Simulation summary

An O atom (bonded to 1 Si at 1.66 Å and 2 Hf at 2.14 to 2.44 Å; 1.7 Å from the defect's centre; 0.4 Å into the amorphous HfO2 from the SiO2/HfO2 interface nearest the channel's upper face) at an O vacancy (charge 0; 0.1 Å into the amorphous HfO2 from the SiO2/HfO2 interface nearest the channel's upper face) in a stack of HfO2/SiO2 on a (001)-oriented silicon substrate was studied in PBEsol ΔSCF on HSE06 geometries (remark: atoms' shifts narrowly missed their lab check; one small model of the interface; includes a wider rearrangement of the stack; atoms move off their sites; a final state kept from drawing electrons into an empty level; includes this model's interface dipole), where its O 1s XPS chemical shift from the mean line inside the amorphous SiO2 on the top face of the channel in the defect-free stack equals -1.08 eV, its initial-state effect on the O 1s core-level shift relative to the mean O 1s line of pristine amorphous SiO2 on the channel's upper face equals -0.12 eV and its relaxation (final-state) component of the O 1s BE shift with respect to the mean line in the undefected amorphous SiO2 on the channel's upper face equals -0.96 eV.
Within PBEsol ΔSCF on r2SCAN+rVV10 geometries, a Hf atom (in C8H26HfN4; bonded to 4 N, and to 2 O of the surface) of reacted Hf(NMe2)4 (turned into C8H26HfN4 (with H2 from the slab, on O)) on amorphous Ta2O5 bearing 4.7 OH groups per square nanometer (adsorbate coverage of 0.79 per nm²) (remark: its lab check passed, but had no case like this; one small patch, and a learned potential made the glass; the surface is metastable, as it has a lower form; its calibration, in a metal, may not carry over; other products may be lower; less sure for a transition metal in a compound) is found to have a Hf 4f7/2 BE (vs. E_vac of the adsorbate-free surface, one-point calibration to experiment) of 20.60 eV.
A gain peak (mostly the symmetric C-H stretch of CH2 bonded to C and Si) in the infrared difference spectrum (after less before, reacting groups only, field normal to the surface, 20 cm-1 line width) of the step O-H* + Si(nPr)Cl3 → O-Si(nPr)Cl2* + HCl on surface-hydroxylated α-Al2O3(0001) with bridge-bonded OH at an areal density of 15.3 nm⁻² (slab model with a cell area of 1.4 nm²) was studied in r2SCAN+rVV10 (remark: such values missed their lab check in r2SCAN+rVV10; the product may have lower forms), where its vibrational frequency in the harmonic approximation equals 3015 1/cm.
Cleavage through a sheet of In on Ir sites in the (111) plane of Ir [Fm-3m] (3.91 In per nm² or 1 per 4 primitive cells of the plane, neutral cell, cut between atomic planes 2.22 Å apart) was studied in r²SCAN (remark: not checked against measurements), where its change in the work of rigid separation from the pure host value, per indium atom equals -0.88 eV, its theoretical cohesive strength for rigid-block separation equals 37.1 GPa and its relative change in maximum cleavage stress compared with the pristine crystal equals -12.6 %.
Within r²SCAN, a N-on-O substitution paired with a vacant In site in bixbyite diindium trioxide (In site, CN = 6 (O), d_avg = 2.19 Å, M = 0 μB (q = +2), 1 μB (q = +1)) (remark: it has rearranged away from the named sites; one charge is never the lowest (negative U); the host also self-traps holes; such energies were too low in their lab check) is found to have a vertical photoluminescence energy for hole capture at charge +1 of 0.24 eV.
Within r2SCAN on HSE06 geometries, an Al-on-Si substitution paired with a Sn-on-Si substitution in alpha-quartz silicon(IV) oxide (charge +1, spin 1, about C1 symmetry, nucleus: O with 1 Si at 1.68 Å and 1 Al at 1.79 Å, 2.76 Å from the atom with the most spin) (remark: HSE06, which gave the structure, may spread the hole too far) is found to have an electric quadrupole interaction constant eQV_zz/h of O-17 of -8.08 MHz and a net spin within the atom's Voronoi cell of 0.554 electrons.
an O vacancy near the interface of amorphous SiO2 on β-Ga2O3(-201) (1.2 Å into the β-Ga2O3 from interface 2, total charge +1, reaction: H in the O vacancy → the vacancy + H on a nearby anion) was studied in HISS (remark: one path at one site in one model; not checked against measurements), where its forward activation energy equals 2.36 eV, its reverse barrier equals 0.59 eV and its total-energy change from initial to final state equals 1.77 eV.
Within harmonic transition-state theory on r2SCAN+rVV10//rev-vdW-DF2, Br atom transfer from adsorbed SiBr4 to the Si-terminated Mo5Si3(110) surface, leaving SiBr3* (remark: the same calculation in rev-vdW-DF2 missed its lab check on barriers) is found to have a log10 of the forward rate constant in s⁻¹ at 200 °C of 8.4, a log10 of the forward rate constant in s⁻¹ at 300 °C of 9.2, a log10 of the forward rate constant in s⁻¹ at 400 °C of 9.8, a common logarithm of the rate constant of the back reaction in s⁻¹ per site, at 300 °C and unit coverages of -6.1 and a log10 of the reactive sticking coefficient at 300 °C of -3.1.
Within PBEsol on HSE06 geometries, a S-on-N substitution paired with a vacant N site in aluminium nitride (charge -1, spin 1/2, about C1 symmetry, nucleus: Al with 2 N at 1.97 to 2.00 Å, 1 S at 2.33 Å and 1 Al at 2.45 Å, 2.81 Å from the atom with the most spin) (remark: the isotropic part lacks core polarization) is found to have an isotropic ²⁷Al HFCC of 0.51 MHz and a ²⁷Al anisotropic hyperfine constant b (A∥ = a + 2b) of 11.2 MHz.
the surface reaction CH2CCH2(ads) + O(ads) → CH2CCH(ads) + OH(ads) on Pt(111) was studied in harmonic transition-state theory on optB88-vdW//rev-vdW-DF2 (remark: the same calculation in rev-vdW-DF2 missed its lab check on barriers), where its log10 k_fwd (s⁻¹ per site, unit coverages) at 200 °C equals 0.2, its log10 k_fwd (s⁻¹ per site, unit coverages) at 300 °C equals 2.5, its log10 k_fwd (s⁻¹ per site, unit coverages) at 400 °C equals 4.0 and its common logarithm of the rate constant of the back reaction in s⁻¹ per site, at 300 °C and unit coverages equals 3.0.
The reaction Si-C + CH3OH → Si-OCH3 + H-C of one molecule with one Si-C bond in OSG (SiCOH) with a Si-CH2-Si to Si-O-Si ratio of 1:3 (Si32C16O48H32 cell) (arithmetic mean across 3 typical bonds) was studied in r2SCAN on r2SCAN+rVV10 geometries (remark: the same calculation in r2SCAN+rVV10 missed its lab check on reaction energies; the glass is a bond-switching model), where its product-state energy with the free molecule plus empty glass as the zero of energy (negative = more stable) equals 0.05 eV.
Rh in place of one Al atom in the top plane of the Al/Co-terminated CoAl(110) surface was studied in r2SCAN+rVV10 on rescaled rev-vdW-DF2 geometries (remark: the same calculation in rev-vdW-DF2 missed its lab check on pure metals; the slab may have a lower magnetic state), where its Rh-for-Al substitution energy vs. solid rhodium and aluminum equals 1.87 eV and its segregation energy relative to the equivalent site 4.1 Å below the surface (negative if this site is favored) equals -0.70 eV.
Within rev-vdW-DF2 on r2SCAN+rVV10 geometries, the reaction Si-C + HCl → Si-Cl + H-C of one molecule with one Si-C bond in silicon oxycarbide (amorphous, 9 at% C, 0 at% H, model formula Si42C10O64) (one site selected for low TS energy, d(Si–C) = 1.97 Å, attacked Si with 2 O and 2 C neighbors, leaving C with 4 Si, ∠Si–C–Si = 84°, 104°, 129° from the attacked bond) (remark: the same calculation in r2SCAN+rVV10 missed its lab check on reaction energies; the glass is a bond-switching model) is found to have a product-state energy with the free molecule plus empty glass as the zero of energy (negative = more stable) of 0.37 eV.
Within r²SCAN, a Ta-on-Al substitution in OsAl [No. 221] (remark: not checked against measurements) is found to have a defect formation energy of dissolved Ta, chemical potentials fixed by bulk Ta and bulk Al of -0.78 eV.
A C atom (bonded to 3 F, and to Si of the surface) of intact adsorbed CF3 on clean NiSi(010) surface (indexed in Pnma with b as the shortest axis) (adsorbate coverage of 0.89 per nm²) was studied in PBEsol ΔSCF on r2SCAN+rVV10 geometries (remark: its lab check passed, but had no case like this; the thin slab distorts; the surface is metastable, as it has a lower form; at best metastable, as a reacted form is lower), where its C 1s core-level binding energy relative to EF (calibrated against one experimental peak) equals 290.10 eV.
A Zn atom (bonded to 4 O; 2.69 Å from the defect) at interstitial H (charge +1; as a hydroxyl; nearest metals Ga at 2.4 Å, Zn at 2.7 Å, Ga at 2.8 Å, Zn at 2.8 Å and Ga at 3.4 Å) in gallium zinc oxide (amorphous, 1 Ga per 1 Zn) was studied in HSE06 on r2SCAN geometries (remark: such values missed their lab check; a learned potential made the glass; the sign means little, as η is near 1), where its QCC C_Q for Zn-67 equals -26.8 MHz.